Task: estimate the WC result for a neutral vacancy on the Mo sublattice (site 1 of 2) in orthorhombic RuMo$_{3}$Si$_{8}$ (No. 65) (24-atom supercell, referenced to the pure elements) (remark: doubtful: it includes the strain energy of another functional's geometry).
Answer: defect formation energy 2.11 eV

Q: What does SevenNet-l3i5 (machine-learned potential) give for a neutral Te-on-W antisite in a sheet of WTe2 (36-atom cell, W-rich)?
A: The defect formation energy is 1.34 eV.

Q: What does PET-OMat-S (machine-learned potential) give for a neutral vacancy on the Se sublattice (next to 3 Bi) in triclinic MnBi$_{2}$Se$_{2}$Te$_{2}$ (No. 1) (28-atom supercell, referenced to the pure elements) (remark: doubtful: it includes the strain energy of another functional's geometry)?
A: The defect formation energy is 1.54 eV.

Task: estimate the DFT-PBEsol result for a neutral vacancy on the O sublattice (site 5 of 6) in trigonal MgZn$_{2}$O$_{3}$ (No. 156) (36-atom supercell, referenced to the pure elements).
Answer: defect formation energy 3.82 eV

Q: What does DFT-PBEsol give for a neutral vacancy on the Ga sublattice (site 2 of 3) in triclinic In$_{4}$Ga$_{3}$As$_{4}$Sb$_{3}$ (No. 1) (28-atom supercell, referenced to the pure elements)?
A: The defect formation energy is 2.38 eV.

Task: estimate the DFT-PBE result for a neutral Ge vacancy (site 3 of 4) in Ge2Si5 (Cm) (42-atom cell, Si-rich) (remark: doubtful: it includes the strain energy of another functional's geometry).
Answer: defect formation energy 2.56 eV

Task: estimate the DFT (r2SCAN) result for a neutral vacancy on the N sublattice (site 7 of 8) in monoclinic Al$_{3}$B$_{5}$N$_{8}$ (No. 8) (32-atom supercell, referenced to the pure elements).
Answer: defect formation energy 6.68 eV

Task: estimate the PET-MAD-S 1.6 (machine-learned potential) result for a neutral vacancy on the Au sublattice (next to 4 Au and 8 Pt) in tetragonal Pt$_{5}$Au$_{3}$ (No. 139) (supercell of 32 atoms, under gold-rich conditions).
Answer: defect formation energy 0.60 eV

Q: What does rev-vdW-DF2 give for a neutral vacancy on the Ti sublattice in trigonal TiSn$_{2}$Se$_{6}$ (No. 164) (36-atom supercell, referenced to the pure elements) (remark: doubtful: it includes the strain energy of another functional's geometry)?
A: The defect formation energy is 4.73 eV.

Task: estimate the PET-OMat-S (machine-learned potential) result for a neutral Ta vacancy in VTaNbC3 (P-1) (24-atom cell, from the pure elements).
Answer: defect formation energy 4.38 eV

Q: What does PET-OMat-S (machine-learned potential) give for a neutral vacancy on the Ru sublattice (site 3 of 4) in tetragonal TaNb$_{2}$Ru$_{9}$ (No. 123) (24-atom supercell, referenced to the pure elements)?
A: The defect formation energy is 2.16 eV.

Task: estimate the DFT-PBEsol result for the neutral O self-interstitial in orthorhombic zinc oxide (No. 44) ((110) biaxial strain ε = -4.5%, 32-atom cell, O-rich limit).
Answer: defect formation energy 2.14 eV

Task: estimate the r2SCAN+D4 result for a neutral vacancy on the Cd sublattice in trigonal CdHgTe$_{2}$ (No. 156) (36-atom supercell, referenced to the pure elements) (remark: doubtful: it includes the strain energy of another functional's geometry).
Answer: defect formation energy 2.58 eV

Task: estimate the DFT-PBEsol result for a neutral vacancy on the N sublattice (next to 2 Mo and 4 W) in orthorhombic WMoN$_{2}$ (No. 26) (32-atom supercell, referenced to the pure elements).
Answer: defect formation energy 1.89 eV

Q: What does PBE+D3(BJ) give for a neutral vacancy on the Se sublattice (site 2 of 3) in trigonal In$_{3}$GaSe$_{3}$S (No. 156) (32-atom supercell, referenced to the pure elements) (remark: doubtful)?
A: The defect formation energy is 3.03 eV.

Task: estimate the DFT-PBEsol result for a neutral vacancy on the Si sublattice (site 1 of 2) in trigonal VSiC$_{2}$ (No. 156) (32-atom supercell, referenced to the pure elements) (remark: doubtful: it includes the strain energy of another functional's geometry).
Answer: defect formation energy 6.25 eV